| Formula | Space group | System | Theory | Result | measured |
|---|---|---|---|---|---|
| rutile ferrous fluoride | P4₂/mnm | +1% uniaxial strain parallel to [100] | r2SCAN0 | computed Eg^dir 4.867 eV; largest atomic spin magnetic moment 3.760 μB | unstrained FeF2 (P42/mnm): ordered moment = 4 μB (for Fe, 23 K) |
| Ga4TeSeS2 | P3m1 | +1.6% biaxial strain in the (0001) plane | HSE06@PBE | computed Eg^dir 0.862 eV | - |
| VNbLi₈K₂O₁₀ | P1 | - | DFT (PBE) | computed Eg^dir 2.263 eV | - |
| Mo₂W₂SeS₇ | Cm | - | HSEsol | computed Eg^dir 1.827 eV | - |